Calculations on tetragonal RbBaPaSe$_4$ (#107) with r²SCAN+rVV10 yield an avg. Bader charge (Rb) of 0.82 e, an avg. Bader charge (Ba) of 1.53 e, an avg. Bader charge (Pa) of 2.14 e and an avg. Bader charge (Se) of -1.12 e.

Calculations on monoclinic KTlHfTe$_3$ (#11) with r²SCAN+rVV10 yield a Te 5s orbital occupancy per atom of 1.7, an occupied Te 5s band center relative to the valence band maximum of -10.94 eV, a Te 5p orbital occupancy per atom of 4.6 and an occupied Te 5p band center relative to the valence band maximum of -2.43 eV.